Calculated properties

When a vacancy–vacancy defect pair (Vac_O–Vac_O) in corundum (alumina) (charge +1, spin 1/2, about Ci symmetry, nucleus: Al with 5 O at 1.84 to 1.95 Å, with the most spin, mean of 2 alike) is calculated with PBEsol on HSE06 geometries (remark: the isotropic part lacks core polarization), the ²⁷Al Fermi contact coupling A_iso is 136 MHz and the ²⁷Al anisotropic hyperfine constant b (A∥ = a + 2b) is 10.5 MHz.
When a vacancy–carbon defect pair (Vac_N–C_N) in wurtzite aluminum nitride (charge +1, spin 1/2, about Cs symmetry, nucleus: Al with 4 N at 1.89 Å, 3.13 Å from the atom with the most spin) is calculated with PBEsol on HSE06 geometries (remark: the isotropic part lacks core polarization), the ²⁷Al Fermi contact coupling A_iso is 9.84 MHz and the ²⁷Al anisotropic hyperfine constant b (A∥ = a + 2b) is 0.42 MHz.